When Ba$_{Si}$ in diamond cubic Si [#227] (spin-1/2 defect with net charge +1, Ba in an off-center position) is calculated with DFT-r2SCAN (remark: rough, as an atom is too loosely held to be harmonic), the on-site spring constant k$_{min}$ of barium in the most compliant direction is 2.8 eV/Å², the middle eigenvalue of the on-site force-constant matrix of Ba is 5.8 eV/Å² and the Ba self-force constant along the stiffest principal axis is 8.2 eV/Å².